[r2SCAN+rVV10] amorphous Al2O3 with 7.2 OH/nm², reaction SiH3Cl → SiH3* + Cl*, 1.11 nm² supercell (remark: one patch of a glass that a learned potential made; the slab has a lower form): Bader net atomic charge of the reacting Al at the saddle point = 2.59 e, Bader net atomic charge of the reacting O at the saddle point = -1.49 e, Bader net atomic charge of the reacting Si at the saddle point = 2.89 e, Bader net atomic charge of the reacting Cl at the saddle point = -0.79 e